F hopping along Si³⁺-O-Si³⁺ at a Si(111)/SiO2 interface, model C (across 22: Si-O-Si 136°) at -2.4% strain with charge -1 by PET-MAD (a learned potential) -> formation energy ΔEf w.r.t. the atom in c-Si and a host carrying the same net charge -1.50 eV
B migration in charge state +1 along the Si⁰–Si²⁺–O path at the Si(001)/SiO₂ interface (model A, entry 40, Si–Si bond length 2.36 Å, Si–O–Si bond angle 144°) by HSE06 -> formation energy ΔEf w.r.t. the atom in c-Si and a host carrying the same net charge 1.20 eV